Q: What does GGA-PBE give for Ba₂CrO₆Os (Fm3̄m)?
A: The formation energy is -2.07 eV per atom.

Q: What does r²SCAN give for cubic AlF₆K₂Li (Fm3̄m) (gap: HSE06, wavelength: 150, thickness: 500)?
A: The theoretical Kane energy of the transition across the least direct gap is 0.00 eV.

Task: estimate the r²SCAN result for CaCu₂KP₂ (P6₃/mmc).
Answer: magnetic moment 0.00 μB per atom

Q: What does r²SCAN give for LiOTl (P3m1)?
A: The formation energy is -1.21 eV per atom.

Q: What does the filling of voids (a learned potential's choice of filling) give for FeMnNbO₆ (R3) (element: Li)?
A: The Li atoms taken up per formula unit is 1.

Task: estimate the GGA-PBEsol result for Ge₂Mn₂Y (I4/mmm).
Answer: formation energy -0.50 eV per atom

Q: What does r²SCAN+rVV10 give for cubic spinel ZIS?
A: The magnetic moment is 0.00 μB per atom.

Task: estimate the r²SCAN+U result for Mn₂O₉Ra₅ (Imm2).
Answer: density 8.32 g/cm³ and energy above competing phases 58 meV/atom